{"compound": "gas-phase abstraction Sc(Me-amd)Cp2 + CH3 → Sc(CH3NC(CH3)NCH2)Cp2 + CH4", "system": "Me-amd: N,N'-dimethylacetamidinate", "method": "transition-state theory with Eckart tunneling on PW6B95-D3(BJ)//ωB97X-D3(BJ)", "remark": "not checked against measurements", "log10 k_HPL at 100 °C (k in cm³/molecule/s)": -16.1, "log10 k_HPL at 200 °C (k in cm³/molecule/s)": -15.7, "log10 k_HPL at 300 °C (k in cm³/molecule/s)": -15.4, "log10 k_HPL at 400 °C (k in cm³/molecule/s)": -15.2}
{"compound": "amorphous Y2Si2O7", "system": "one Ne atom", "method": "PBE0-D3(BJ) on r2SCAN+rVV10 geometries", "remark": "not checked against measurements; a learned potential made the glass", "overall permeation barrier along the optimal minimum-energy path (MEP) through the glass, referenced to the isolated gas species (5-cell median) [eV]": 2.06, "diffusion energy barrier ΔE_diff (top of the easiest pathway through the glass, with the lowest-energy site as zero), median value for 5 cells [eV]": 1.95}
{"compound": "AlSb", "space_group": "F-43m", "system": "Cd on Al's site", "method": "r2SCAN+rVV10", "Bader charge on Cd for defect charge state q = -1 [e]": 0.29}
{"compound": "atomic H on ferromagnetic Co(0001) facets", "system": "least tightly bound of 7 adsorbed H per cell (14.7 per nm²), on its energetically most favorable site, with the others kept on the surface", "method": "rev-vdW-DF2", "height h of H above the top atoms of the bare surface [angstrom]": 0.96, "d_min(H–Co) [angstrom]": 1.67, "distance between H and its nearest H neighbour in the adsorbed layer [angstrom]": 2.45, "Bader net atomic charge Q(H) [e]": -0.24, "change in slab magnetic moment Δμ [μB]": -2.5}